First-principles data

Within r2SCAN ΔSCF on r2SCAN+rVV10 geometries, a Hf atom (in C6H18HfN3; bonded to 3 N, and to C of the surface) of the adsorbed product of the step C-H* + Hf(NMe2)4 → C-Hf(NMe2)3* + HNMe2 on diamond(111) slab whose top C atoms each bear a single H (coverage 1.14 per nm²) (remark: not checked against measurements; the product may have lower forms; less sure for a transition metal in a compound) is found to have a ΔEIS(Hf 4f7/2) relative to Hf bonded to 4 N in gaseous Hf(NMe2)4 of 0.99 eV.

A surface Hf atom (bonded to 5 F and 2 O, and to Cl of the adsorbate; 1.0 Å below the adsorbate-free surface's top heavy atom) beside intact adsorbed TaCl5 on fluorinated m-HfO2(-111) at a coverage of 18.3 F atoms nm⁻² (coverage 0.76 per nm²) was studied in r2SCAN ΔSCF on r2SCAN+rVV10 geometries (remark: its lab check passed, but had no case like this; the surface is metastable, as it has a lower form; partly dissociated, with a bond stretched by over 18%; a bond of the surface opens; less sure for a transition metal in a compound), where its Hf 4f7/2 BE shift from the substrate line (initial-state part only) equals 1.67 eV.